DFT results

ScHOSe (space group P2₁/m, monoclinic) / r2SCAN+D3(BJ) / m_e*: 1.25 m_e
ZnGa6SnN8 (space group P-42m) / r²SCAN / m_e*: 0.14 m_e
Ca₂LiSbO (space group P4/mmm, tetragonal) / r²SCAN / m_e*: 0.16 m_e
ZnAsS₃ (space group C2/m, monoclinic) / HSE06+D3(BJ) / m_e*: 0.50 m_e
NaAg₃ZrS₄ (sodium silver zirconium sulfide) (space group P-43m, cubic) / GGA-PBEsol / m_e*: 0.31 m_e
Au₂SiS₃ (space group Cmc2₁, orthorhombic) / SCAN+rVV10 / m_e*: 0.39 m_e
SnSiSe₃ (space group R-3, rhombohedral) / AM05 / m_e*: 0.21 m_e
K₂CdCl₄ (potassium cadmium chloride) (space group C2/m, monoclinic) / GGA-PBEsol / m_e*: 0.42 m_e
ordered Na₀.₅K₀.₅CdAs (space group P4mm, tetragonal) / mTASK / m_e*: 0.25 m_e
TlBa₂SbO₆ (space group I4/m, tetragonal) / HLE17 / m_e*: 0.36 m_e
SnMgLi₂Se₃S (space group P1, triclinic) / GGA-PBEsol / m_e*: 0.30 m_e
ordered Hf₀.₅Zr₀.₅SnS₄ (space group I-4m2, tetragonal) / r²SCAN (remark: doubtful) / m_e*: 0.18 m_e
CdB2GeO6 (space group R-3) / AM05 / m_e*: 0.50 m_e
ordered CaAl₀.₅Ga₁.₅Te₄ (space group Pm, monoclinic) / GGA-PBEsol / m_e*: 0.22 m_e
AgGa₄AlS₈ (silver gallium aluminum sulfide) (space group P-42m, tetragonal) / GGA-PBEsol / m_e*: 0.23 m_e
Ga₂La₂O₂Se₃S (space group Pmc2₁, orthorhombic) / r²SCAN / m_e*: 0.81 m_e
Cu₂HfBr₆ (copper hafnium bromide) (space group R-3, rhombohedral) / optB88-vdW / m_e*: 0.81 m_e
Lu₂Sn₂O₇ (lutetium tin oxide) (space group C2/m, monoclinic) / PBEsol+D3(BJ) / m_e*: 0.38 m_e
GeAs₄STe₆ (space group P-3m1, trigonal) / DFT-LDA (remark: doubtful: the gap is so narrow that the bands may be inverted) / m_e*: 0.15 m_e
MgCdZn5Se7 (space group R3m) / r2SCAN+D3(BJ) / m_e*: 0.14 m_e
Ba₂Ga₂O₅ (barium gallium oxide) (space group C2/m, monoclinic) / GGA-PBEsol / m_e*: 0.34 m_e
ordered Cs₀.₂₅Rb₀.₇₅HSe (space group P1, triclinic) / r²SCAN / m_e*: 0.37 m_e
LiTaOsPb (space group F-43m) / WC (remark: doubtful) / m_e*: 0.47 m_e
HgMg₆S₆Se (space group R3m, rhombohedral) / DFT-LDA / m_e*: 0.19 m_e
Ga₂InBAs₂P₂ (space group Cm, monoclinic) / HSEsol+SOC (remark: doubtful) / m_e*: 0.17 m_e
Sr₃BrCl₅ (space group Amm2, orthorhombic) / GGA-PBEsol / m_e*: 0.55 m_e
RbLi₂PSeS₃ (space group Cm, monoclinic) / r2SCAN+D4 / m_e*: 0.63 m_e
Y₂GeBrCl (space group C2/m, monoclinic) / r2SCAN+D3(BJ) (remark: doubtful: the gap is so narrow that the bands may be inverted) / m_e*: 0.31 m_e
PSeCl (space group P2₁/m, monoclinic) / optB88-vdW / m_e*: 0.51 m_e
ordered Ba₀.₅Sr₀.₅WO₄ (space group I-4m2, tetragonal) / WC / m_e*: 1.07 m_e
Sn₃HfS₅Se₃ (space group R3m, rhombohedral) / HSE / m_e*: 0.40 m_e
ordered Mg₀.₂Hg₀.₄Zn₀.₄S (space group I-4m2, tetragonal) / vdW-DF-C09 / m_e*: 0.12 m_e